Formula  System  Theory  Remark  Mean H-O ICOHP (added H bonded to 1 O) [eV]  Mean H-O bond order ICOBI (added H bonded to 1 O)
hydroxylated α-Al2O3(1-102), with 4.1 terminal OH and 4.1 bridging OH per nm², after adsorbing 4.9 HF per nm²  1.22 nm² cell  r²SCAN+rVV10  from a provisional projection; the starting surface has a lower form  -9.00  0.72
bare SrO-terminated tetragonal SrTiO3(001) after adsorption of 0.8 HCl per nm²  in-plane supercell area: 1.21 nm2  r²SCAN+rVV10  from a provisional projection  -9.42  0.73
amorphous InGaZnO4 with 3.4 HF nm⁻² adsorbed on the clean surface  in-plane supercell area: 1.16 nm2  r²SCAN+rVV10  a rebuilt layer, which a real surface needn't reach; from a provisional projection; one patch of a glass that a learned potential made  -9.36  0.76